Computed values

r2SCAN run on triclinic ScGa5(BO3)6 in P-1, No. 2 finished: heat of formation = -2.49 eV per atom